Calculated properties

## AgCuS2O8 (R-3)
r2SCAN+U results
average partial charge on silver by Bader partitioning: 0.85 e
average partial charge on copper by Bader partitioning: 1.55 e
average partial charge on sulfur by Bader partitioning: 4.07 e
average partial charge on oxygen by Bader partitioning: -1.32 e

## intermetallic RhCu2Au (P4/mmm)
r2SCAN results
average partial charge on rhodium by Bader partitioning: -0.23 e
average partial charge on copper by Bader partitioning: 0.27 e
average partial charge on gold by Bader partitioning: -0.31 e